Simulation summary

- Tl2AgNpS4 (space group P2/m): DFT-r2SCAN Np-site μ_spin magnitude (incl. SOC) 2.41 Bohr magnetons, S-site μ_spin magnitude (incl. SOC) 0.11 Bohr magnetons